When the reaction CCHCHCHCO* → CCHCHCHC* + O* on Rh(100) is calculated with rev-vdW-DF2, the transition-state C–O bond length for the bond being broken is 2.04 Å, the ν‡ (magnitude of the imaginary frequency, fixed slab) is 377 cm-1, the net Bader charge of the adsorbate at the transition state is -1.14 e and the zero-point energy correction to the forward activation energy is -0.03 eV.
When the etch step (*O)3SiF + Cl2(g) → (*O)2SiClF + *OCl (Cl2 breaking the Si-O back bond) on α-quartz SiO2(10-10) with a vicinal silanol density of 7.6 nm⁻² (1.31 nm² surface cell) is calculated with HSE06-D3(BJ)//r²SCAN+rVV10 with a CCSD(T) cluster correction (remark: not checked against measurements; the reference surface relaxed to a lower form), the binding energy of the reactant to the surface (negative if bound) is -0.32 eV and the energy of the product state with respect to the non-interacting reactants is 2.57 eV.
When gaseous SbH2(OMe) (name: dihydrido(methoxo)antimony) is calculated with G0W0@ωB97X-D3(BJ)//ωB97X-D3(BJ) (remark: not checked against measurements), the vertical ionization energy from occupied level 8 (counted from the HOMO, degenerate levels as one) is 22.1 eV and the vertical ionization energy from occupied level 9 (counted from the HOMO, degenerate levels as one) is 30.4 eV.
We ran r2SCAN on a Ga atom (bonded to 4 O at 1.83 to 1.87 Å) in In-Ga-Zn oxide (amorphous, 1:1:4 metal atomic ratio) (quenched sample no. 5, free of defects) (remark: such values missed their lab check; a learned potential made the glass) and found that its nuclear quadrupole coupling constant C_Q of ⁷¹Ga is 7.9 MHz and its EFG tensor asymmetry is 0.57.
We ran DLPNO-CCSD(T)/CBS//B3LYP-D4 plus ωB97M-V/SMD solvation on the aqueous cleavage of the Si-H bond of SiH(CH3)2-H (a cluster model of hydrogen-rich SiC or SiCO) by water (direct pathway with no adduct intermediate, in pure water, 3 extra water molecules treated explicitly) (remark: this method missed its lab check) and found that its ΔG_RC relative to isolated reactants (T = 25 °C) is 23.1 kJ/mol, its G(TS) − ΣG(isolated reactants) at 25 °C for Si–O formation and Si–H scission with transfer of 4 H is 164.2 kJ/mol and its G(product complex) − G(separated reactants) at 25 °C is -55.0 kJ/mol.
We ran HSE06+D3(BJ)//r²SCAN+rVV10 on a 2-atom W cluster on bare monoclinic WO3(001) (unreacted with the surface) (remark: the same calculation in r2SCAN+rVV10 missed its lab check; an atom lies within the surface; may include a change of the surface itself; rests on an intact structure that is metastable against reacting with the surface) and found that its E_upright/heaped − E_flat is -0.06 eV.
We ran LAK on r²SCAN geometries on a Zn atom (bonded to 4 O; 3.70 Å from the defect) at an O vacancy holding one H (charge -1; as H on metal; the missing O was bonded to 1 Ga and 2 Zn; nearest metals Zn at 1.5 Å, Ga at 1.6 Å, Zn at 1.9 Å, Ga at 3.2 Å and Zn at 3.2 Å) in amorphous Ga-Zn-O with Ga:Zn = 1:2 (remark: such values missed their lab check; a learned potential made the glass; metals trap two of the electrons, and in HSE06 such forms are almost never as stable as charge +1) and found that its electric quadrupole interaction constant C_Q(⁶⁷Zn) is 19.5 MHz.
When the S_{O} defect in Hf1 O4 Zr1 (Pc) (polar orthorhombic phase, Hf and Zr in alternate (001) planes, charge -1, spin 1/2, on the O site with 1 Hf and 2 Zr at a mean 2.11 Å, about C1 symmetry, nucleus: Zr with 6 O at 2.10 to 2.38 Å and 1 S at 2.37 Å, with the most spin) is calculated with r²SCAN on HSE06 geometries (remark: not checked against measurements), the quadrupolar coupling constant of ⁹¹Zr is -44.7 MHz.
When the etch step *GaF3 + *O + HF(g) + H2O(g) → *GaF3-F + *O-H + H2O(g) (HF splitting its H-F bond over GaF3 and O, with H2O as the proton's relay) on fluorinated β-Ga2O3(010), with 2.9 terminal F and 8.7 bridging F per nm² (1.37 nm² cell) is calculated with RPBE//r²SCAN+rVV10 (remark: not checked against measurements; the product is barely a minimum; the surface is metastable, as it has a lower form), the reaction energy from separated reactants to adsorbed products is -0.71 eV and the E_des of the gaseous product is 0.41 eV.
When Al(C2H5)Br2* on Al-terminated D0₂₃ (tI16) ZrAl3(110) is calculated with RPBE//rev-vdW-DF2 (remark: the same calculation in rev-vdW-DF2 missed its lab check), the E_ads (negative if bound) is -1.09 eV and the formation energy ΔE_f with respect to solid aluminum and gaseous HBr, CH4 and H2 is -1.59 eV.
We ran rev-vdW-DF2 on BH3 adsorbed on Mo(321) precovered with 7.2 Cl per nm² (1.11 nm² cell) (remark: the layer rearranges into a higher form than its reference, and a lower one may exist) and found that its Bader net charge Q_ads is -0.78 e, its adsorption-induced work function change is -0.13 eV and its maximum harmonic vibrational wavenumber of the adsorbate is 2069 cm-1.
We ran r2SCAN on (100) cleavage through a layer of substitutional Ni on Cu sites in cubic Cu (Fm-3m) (Ni coverage 3.92 atoms nm⁻² or 1 per 4 primitive 1×1 cells, no net cell charge, cleavage through a 1.79 Å interlayer gap) and found that its unrelaxed separation energy at an opening displacement of 0.25 Å is 0.283 J/m^2, its unrelaxed separation energy at an opening displacement of 0.45 Å is 0.731 J/m^2, its unrelaxed separation energy at an opening displacement of 0.57 Å is 1.031 J/m^2, its unrelaxed separation energy at an opening displacement of 0.65 Å is 1.232 J/m^2, its unrelaxed separation energy at an opening displacement of 0.9 Å is 1.827 J/m^2 and its unrelaxed separation energy at an opening displacement of 1.4 Å is 2.718 J/m^2.
When a perovskite cell of 8 CaTiO3 units with co-substitution of 1 Ca by Sr and 1 Ti by Hf (P1, one SQS, σ_ij = 0) is calculated with DD-PBE0 on r²SCAN+rVV10 geometries (remark: not checked against measurements), the computed band-gap energy is 4.0 eV.
We ran rev-vdW-DF2//r²SCAN+rVV10 on the etch reaction ZnF2(s) + 2 PEt3(g) → ZnF2(PEt3)2(g) of bulk ZnF2 (P42/mnm) (remark: only r2SCAN+rVV10 has a lab check's verdict) and found that its ΔE_rxn per atom removed (overall reaction) is 0.15 eV.
We ran r2SCAN on the Rh_{Al} defect in normal spinel MgAl2O4 (remark: this charge state isn't settled) and found that its shortest Rh–O bond length, q = -1 is 2.10 Å, its off-center distance of the Rh dopant, charge state -1 is 0.01 Å, its shortest Rh–O bond length, q = -2 is 2.10 Å and its off-center distance of the Rh dopant, charge state -2 is 0.02 Å.
When one Ar atom in a-As2Se3 (static geometry at the minimum-energy site of one simulation cell, centre 2.85 Å from the closest atom of the guest-free glass, closest contact Ar···As = 3.40 Å) is calculated with r²SCAN+rVV10 (remark: a learned potential made the glass), the QTAIM charge of Ar is -0.04 e, the maximum displacement magnitude among the glass matrix atoms is 0.74 Å and the strain energy of the glass network is 0.09 eV.
We ran r²SCAN+rVV10//rev-vdW-DF2 on SiH3Cl adsorbed on Ni-terminated δ-Ni2Si(100) (axes b < a < c) precovered with 5.7 Cl per nm² (1.05 nm² cell) (remark: the same calculation in rev-vdW-DF2 missed its lab check on clean surfaces; the layer rearranges into a higher form than its reference, and a lower one may exist) and found that its E_ads (negative if bound) is -1.74 eV.
When an O atom (bonded to 3 In and 1 Ga; 2.44 Å from the defect) at interstitial H (charge -1; as H on metal; nearest metals In at 1.9 Å, In at 1.9 Å, Ga at 2.6 Å, In at 3.2 Å and Ga at 3.3 Å) in amorphous In-Ga-O with In:Ga = 2:1 is calculated with HSE06 on r²SCAN geometries (remark: such values missed their lab check; a learned potential made the glass; usually not the lowest form at this charge; includes a lasting rearrangement of the glass), the ¹⁷O quadrupolar coupling constant C_Q is 1.84 MHz.
We ran r²SCAN+rVV10 on zinc and titanium co-doped Al0.67Sc0.33N, hexagonal BN-like polymorph with planarity enforced, 2.08% and 2.08% of cation sites respectively (unstressed, disorder represented by a single Al30Sc16TiZnN48 quasirandom cell) and found that its Bader charge of Al (average) is 2.51 e, its Bader charge of Sc (average) is 1.88 e, its Bader charge of Zn (average) is 1.09 e, its Bader charge of Ti (average) is 2.07 e and its Bader charge of N (average) is -2.26 e.
We ran r²SCAN-D4//ωB97X-D3(BJ) on the gas-phase ligand exchange Ir(acac)(CO)2 + GeH4 → IrH(CO)2 + GeH3OC(CH3)(CHC(CH3)(O)) (acac: acetylacetonate) (remark: not checked against measurements) and found that its reaction enthalpy ΔH_r (298 K) is 216.1 kJ/mol.
When a C atom (in CF; bonded to F, and to 3 Co of the surface) of reacted CF2 (split into CF (on Co) and F (on Co)) on adsorbate-free Co(0001) (adsorbate coverage of 1.19 per nm²) is calculated with RPBE ΔSCF on r²SCAN+rVV10 geometries (remark: not checked against measurements; other products may be lower), the C 1s BE shift from C with 2 bonded F neighbors in CF2 vapor (WF of the adsorbate-free surface added) is -8.16 eV.
We ran r²SCAN on r²SCAN+rVV10 geometries on a surface Hf atom (bonded to 6 O; 0.9 Å below the adsorbate-free surface's top heavy atom) beside intact adsorbed hexafluorobutadiene on bare monoclinic-phase HfO2 (001) substrate (adsorbate coverage of 0.95 per nm²) (remark: the surface is metastable, as it has a lower form; at best metastable, as a reacted form is lower; a bond of the surface opens) and found that its atoms-in-molecules (AIM) charge on Hf in the ground state is 2.64 e and its Bader charge on Hf in the core-hole state, including the charge of the hole is 2.78 e.
When an O vacancy near the interface of HfO2/SiO2 on Si(110) (0.8 Å into the amorphous SiO2 from interface 1, the upper (110) face of Si against SiO2, at a site bonded to 2 Si) is calculated with TASK (remark: one site in one model; shallow levels aren't counted), the equilibrium charge state for any Fermi level position in the Si gap is 0.00 e.
When the O_{Se} defect in cubic Mg1 Se8 Zn7 (F-43m) (ordered-alloy host, Wyckoff position 16e, coordinated by 3 Zn and 1 Mg (mean bond length 2.47 Å)) is calculated with r²SCAN with HSE06 band edges, the stable dopant charge state q (the only one) is 0.00 e.